Calculated properties

| Compound | Space group | Case | Functional | Remark | Result |
|---|---|---|---|---|---|
| monoclinic zirconium(IV) oxide | P2_1/c | point defect N_i, spin magnetic moments of 1 and 0 μB in charge states 0 and -1, respectively, metastable in charge state 0 | DD-r2SCAN | one charge is never the lowest (negative U); the host also self-traps holes; from an extrapolated curve; such barriers missed their lab check, and real ones can be far lower | classical thermal barrier for hole capture from the 1D configuration-coordinate model, starting charge state -1 0.43 eV |
| reaction CH3CHCH2* → CH2CHCH2* + H* on Si-terminated PtSi(011) (axes b < a < c) precovered with 15.8 Si per nm² | - | in-plane cell area 1.58 nm² | r2SCAN+rVV10//rev-vdW-DF2 | not checked against measurements; the surface itself rearranges; the layer rearranges into a lower form than its reference; an adsorbed state may be short-lived; the search may have missed a lower arrangement of the layer | reaction energy with each species adsorbed separately 0.21 eV |
| NH2/H-terminated AlN(10-10) (one NH2 on each surface Al, one H on each surface N) | - | band of the scissor of NH2 bonded to Al and Hf (one mode per cell) at the reacting site before the step N-H* + N-Hf(NH2)3* → (N)2Hf(NH2)2* + NH3 (earlier: HfCl4 binds at N-H and loses Cl as HCl, then NH3 replaces the grafted group's Cl with NH2, releasing HCl (three times)), in-plane cell area of 0.9 nm² | rev-vdW-DF2 | - | band position (harmonic approximation) 1551 1/cm |
| aqueous conversion of [La(C6H4O2)(OH)(H2O)4] (pentagonal bipyramidal, singlet, ligand bound by 2 phenolic O) to [La(C6H4O2)(OH)(H2O)5] (dodecahedral, singlet, ligand bound by 2 phenolic O) | - | balanced by liquid water; ligand, in any protonation state: catecholate | ωB97M-V/SMD//B3LYP-D4 with 12 explicit outer waters and a learned potential's vibrations | not checked against measurements; unsure by about 10 kJ/mol | ΔG°(25 °C) 5.0 kJ/mol |
| reaction Ru(hfac)2(CO)2(g) + 6 NH3(g) → Ru(s) + 6 HCN(g) + 6 CO(g) + H2(g) + 12 HF(g) | - | hfac: hexafluoroacetylacetonate | rev-vdW-DF2 | this method missed its lab check, putting depositions too far uphill | ΔE_el for the reaction 12.69 eV; Gibbs free energy of reaction at 200 °C and 1 bar partial pressure of each gas -2.40 eV; Gibbs free energy of reaction at 300 °C and 1 bar partial pressure of each gas -5.20 eV; Gibbs free energy of reaction at 400 °C and 1 bar partial pressure of each gas -8.00 eV |
| 0.8 O atoms nm⁻² on initially bare Si0.5Ge0.5(100) with p(2×2) buckled dimers | - | reaction 1/2 O2(g) → O(surface), surface area of 1.23 nm² per cell | rev-vdW-DF2//r2SCAN+rVV10 | r2SCAN+rVV10 missed its lab check on metals; a rebuilt layer, which a real surface needn't reach; one random arrangement of the alloy | average reaction energy from zero to this coverage -3.67 eV |
| HfSiO4 | I41/amd | La on Hf's site next to P on Si's site, charge -2 | r²SCAN | such values missed their lab check | O 1s binding energy shift from the defect-free crystal in the initial-state approximation, for one atom 3.1 Å from the defect centre (lower value of 2 site types at this distance) -0.82 eV; initial-state O 1s core-level binding energy shift relative to the pristine crystal for an atom 3.1 Å from the defect center (higher value of 2 inequivalent site types at that distance) -0.65 eV; initial-state O 1s core-level binding energy shift relative to the pristine crystal for an atom 3.2 Å from the defect center -0.94 eV; initial-state O 1s core-level binding energy shift relative to the pristine crystal for an atom 3.7 Å from the defect center -0.94 eV; initial-state O 1s core-level binding energy shift relative to the pristine crystal for an atom 3.9 Å from the defect center -0.76 eV; initial-state O 1s core-level binding energy shift relative to the pristine crystal for an atom 4.5 Å from the defect center -0.90 eV |
| reaction Mo((CH3)3CN)(N(CH3)2)2* → Mo((CH3)3CN)(N(CH3)2)* + N(CH3)2* on Mo/N-terminated β-Mo2N(001) | - | - | RPBE//rev-vdW-DF2 | the program warned about an electronic state; only an estimate, as no saddle converged | intrinsic activation energy of the surface step, from the adsorbed reactant 0.32 eV |
| 4H-carborundum | - | Cl_C-Sc_Si pair, 4H polytype, charge -1, spin 1/2, on the hexagonal site of C and the quasi-cubic site of Si, about C1 symmetry, nucleus: Cl with 2 Si at 2.14 to 2.38 Å and 1 Sc at 2.33 Å, part of the defect, 2.38 Å from the atom with the most spin | PBEsol on HSE06 geometries | the isotropic part lacks core polarization; in a test radical the isotropic part was over 25% off the all-electron value | Fermi contact term for ³⁵Cl 43.5 MHz; b(³⁵Cl) (with A∥ = a + 2b) 2.60 MHz |
| parallel bilayer of GaSe-type InS on SnSe2 with its upper layer shifted 5/12 of the cell's long diagonal from AbC CaaC stacking | - | stacking letters from the bottom up, uppercase anions and lowercase cations, common strained lattice, AbC AbbA at a shift of 1/3 | r2SCAN+rVV10 | not checked against measurements | energy relative to AbC AbbA stacking 9.87 meV per unit cell; perpendicular distance between facing atomic planes of neighbouring layers 3.153 Å; out-of-plane potential difference (top minus bottom, in vacuum) 7.5 mV |
| K_i in amorphous TeO2 | - | defect charge +1, E_F at mid-gap, mean over cells (lowest-energy site in each) | PBEsol on r2SCAN geometries | not checked against measurements; a learned potential made the glass | solution energy relative to bulk K -2.25 eV; dissolution energy with respect to a free K atom -3.18 eV |
| TaN | Fm-3m | free-standing 1.14 nm thick (111) film, 9 atomic layers, both faces Ta-terminated | PBEsol on rescaled r2SCAN geometries | not checked against measurements | excess energy with respect to bulk at 0 K with metallic tantalum as the reference for surplus atoms 0.302 eV/atom; excess energy normalised by nominal surface area (T = 0 K, extra atoms referred to tantalum metal) 2.62 J/m^2 |
| H_i near the interfaces of the ZrO2/SiO2/Si(001) stack | - | 1.3 Å into the amorphous SiO2 from interface 1, the upper (001) face of Si against SiO2, bonded to 1 O at charge +1, bonded to 1 Si at charge -1 | HSE | one site in one model | spin-only total magnetic moment of the supercell, charge state +1 0.00 μB; d(H–O), shortest bond of the H atom, q = +1 0.994 Å; IAO charge of the H atom, charge state +1 0.39 e |
| reaction Ni(acac)2(g) + SiH3N(CH3)2(g) → NiSi(s) + 2 Hacac(g) + CH3NCH2(g) + H2(g) | - | Hacac: acetylacetone (enol), acac: acetylacetonate | RPBE//rev-vdW-DF2 | this method missed its lab check, putting depositions too far uphill | ΔE_el for the reaction -0.37 eV; Gibbs free energy of reaction at 200 °C and 1 bar partial pressure of each gas -1.90 eV; Gibbs free energy of reaction at 300 °C and 1 bar partial pressure of each gas -2.19 eV; Gibbs free energy of reaction at 400 °C and 1 bar partial pressure of each gas -2.47 eV |
| pentatitanium trisilicide | P6_3/mcm | Ir diffusion via vacancies, substitutional on the Ti site, paired with V_Ti | RPBE on r2SCAN geometries | the same calculation in r2SCAN missed its lab check | E_a for diffusion at constant c_v 2.47 eV |
| zinc monoselenide | - | In_Zn-Vac_Se pair, charge -1, atom: Se with 3 Zn at 2.44 to 2.45 Å and 1 In at 2.79 Å, 2.5 Å from the defect | r2SCAN ΔSCF | such values missed their lab check, which had only other elements | change in selenium 3d binding energy from its perfect-crystal value -0.56 eV; initial-state contribution to the Se 3d core-level shift relative to the perfect crystal -0.44 eV; final-state relaxation contribution to the Se 3d BE shift from the perfect-lattice value -0.12 eV |
| Si(110) surface with each topmost Si atom bonded to one H atom | - | etch step (*Si)(*SiH)Si(OH)2 + H2O(g) + NH3(g) → (*Si)Si(OH)3 + *SiH2 + NH3(g) (H2O breaking the Si-Si chain bond, with NH3 as the proton's relay; once the site has reacted with 1 H2O), simulation cell of 1.25 nm² | r2SCAN+rVV10 | this method missed its lab check on barriers; a higher saddle may lie on the way; other bonds change too; the saddle covers only a later part of the step; the saddle covers only part of the step | reverse activation energy from an intermediate 1.58 eV |
| HCl-induced splitting of GaCl2(H2O)-NHGa(OH)2(H2O) (GaN model cluster) at its Ga–N bond under aqueous conditions | - | reactants plus 3 explicit H2O, preformed etchant complex conc. 1 M, incoming group attaches to the metal first | ωB97M-V/C-PCM//B3LYP-D4 | this method missed its lab check; the change with temperature is unreliable; the metal has fewer neighbors than in many solids, so may react far more easily than its film; the metal may hold too few waters; ωB97M-V's barriers on metals are below measured ones; forms with a further bridge, which can be much lower, were left out | per-bond log10 TST rate (rate in s⁻¹) for 1 M preassociated etchant at T = 80 °C 3.7 |
| Ta | Im-3m | interstitial B, most stable site, B next to 6 Ta, B taken from B2H6 with release of H2 | r²SCAN | this method missed its lab check on heats of solution | energy of solution ΔE_sol (ZPE not included) 0.05 eV; solution energy E_sol including zero-point energy -0.27 eV |
| Pt migration along the Σ5 (210)[001] symmetric tilt grain boundary in fcc Ir | - | - | RPBE | the same calculation in r2SCAN missed its lab check | ΔE_seg (reference: most stable solute site in bulk Ir, negative = segregation favored) -0.48 eV |
| R3m-structured InGaZnO4 with 4.9×10²⁰ W atoms per cubic centimeter in place of 4% of its Zn atoms | - | Ga and Zn in different layers, q = 0 dopant with periodic images, r2SCAN lattice of the undoped host, site point group 3m, no SOC | r²SCAN | the same calculation in HSE06 missed its lab check | Fermi level relative to the valence band maximum 2.859 eV; doping-induced increase in optical bandgap 1.116 eV; electron conductivity effective mass 0.412 m0; bare plasma energy 1.81 eV |
| the aqueous oxidation of the Si-H bond of SiH(GeH3)2-H (a cluster model of SiGe) by H2O2 with F⁻ | - | 3 further explicit waters, etchant at 1 mol/L, its parts already together, multistep oxidation | LC-ωPBE-D3(BJ)/SMD//B3LYP-D4 | this method missed its lab check | Gibbs free energy of the reactant complex relative to the separated reactants at 25 °C 19.4 kJ/mol; first transition-state Gibbs energy referenced to infinitely separated reactants (silicon–oxygen bond formation and 2 hydrogen transfers, 25 °C) 84.6 kJ/mol; relative Gibbs energy of the intermediate adduct (25 °C, separated reactants taken as zero) 82.3 kJ/mol; TS2 free energy relative to the sum of the isolated reactants (H-O forms as Si-H and O-O break with H transfer, T = 25 °C) 154.4 kJ/mol; ΔG_PC relative to isolated reactants (T = 25 °C) -389.9 kJ/mol |
| α-cristobalite SiO2(101) with 4.9 single silanols per nm² | - | reaction O-Mn(iPr-amd)* + H2O → O-Mn(OH)* + HiPr-amd (co-reactant's ligand exchange; following O-H* + Mn(iPr-amd)2 → O-Mn(iPr-amd)* + HiPr-amd; the grafted Mn is bonded to one O and one OH of the surface; iPr-amd = N,N'-diisopropylacetamidinato), 1.63 nm² cell | r2SCAN+rVV10 | - | new Mn-O bond length in the product 1.90 Å |
| a-InGaO (In:Ga = 1:5) | - | O atom (bonded to 3 Ga at 1.85 to 2.04 Å), undefected host, quenched structure no. 5 | HSE06 on r2SCAN geometries | such values missed their lab check; a learned potential made the glass | nuclear quadrupole coupling constant C_Q of ¹⁷O 5.85 MHz |